Computed values

* Ge3Ir6SiY (#187), point defect V(Ir)× (12-fold site), cell size N_atoms = 33: r2SCAN+D3(BJ)+SOC electronic DOS in a window of about ±0.4 eV centered on the Fermi energy 0.350 states/eV per atom
* GeNiSr2 (#160), point defect Al(Ge), 1 of 7 replaced: HSE06 electronic DOS in a window of about ±0.4 eV centered on the Fermi energy 0.611 states/eV per atom